Within HSE06 hybrid DFT, Zr_Nb in B6Nb2TiV2 (Cmmm) (1 in 8) is found to have a density of electronic states g(E) within roughly 0.4 eV on either side of the Fermi level of 0.177 states/eV per atom. Within r²SCAN+SOC, AsAuSr (P-6m2) is found to have a density of electronic states g(E) within roughly 0.4 eV on either side of the Fermi level of 0.107 states/eV per atom. S substituting for Cl in Rb2TcCl6 (Fm-3m) (1 in 24) was studied in r2SCAN meta-GGA, where its density of electronic states g(E) within roughly 0.4 eV on either side of the Fermi level equals 0.758 states/eV per atom. Al_Rh^{0} in Al6BaRh (P4/mmm) (32-atom cell) was studied in r²SCAN+SOC, where its density of electronic states g(E) within roughly 0.4 eV on either side of the Fermi level equals 0.305 states/eV per atom. Cr_Ti in CaO4Ti2 (Cmcm) (1 in 12) was studied in HSE06 hybrid DFT (remark: doubtful: the cell isn't fully relaxed), where its density of electronic states g(E) within roughly 0.4 eV on either side of the Fermi level equals 0.000 states/eV per atom, its total spin magnetic moment of the cell equals 4 Bohr magnetons and its highest spin moment of any atom equals 2.564 Bohr magnetons. A neutral Cu vacancy in Au6Cu2Ga (C2/m) (36-atom cell) was studied in HSE06 hybrid DFT, where its density of electronic states g(E) within roughly 0.4 eV on either side of the Fermi level equals 0.233 states/eV per atom. Within r2SCAN meta-GGA, Al3CuLa2Zn4 (P-4m2) is found to have a density of electronic states g(E) within roughly 0.4 eV on either side of the Fermi level of 0.455 states/eV per atom. Tl_In (4-fold site) in In4MgS8Sn (R3m) (1 in 8) was studied in HISS, where its density of electronic states g(E) within roughly 0.4 eV on either side of the Fermi level equals 0.010 states/eV per atom. Within vdW-DF3-opt2, N_i^{0} in N7NbTa6 (Amm2) (28-atom cell) is found to have a density of electronic states g(E) within roughly 0.4 eV on either side of the Fermi level of 0.167 states/eV per atom. Nb_Ti^{0} in C4NbSi2Ti (P3m1) (32-atom cell) was studied in MS0, where its density of electronic states g(E) within roughly 0.4 eV on either side of the Fermi level equals 0.289 states/eV per atom. Within AM05, Hf_Zr (14-fold site) in Bi2TiZr6 (P-62m) (8.33% Hf) is found to have a density of electronic states g(E) within roughly 0.4 eV on either side of the Fermi level of 0.817 states/eV per atom. Within DFT-LDA, a neutral Zr vacancy (site 1 of 2) in Zr3NbC4 (Cmmm) (32-atom cell) is found to have a density of electronic states g(E) within roughly 0.4 eV on either side of the Fermi level of 0.261 states/eV per atom.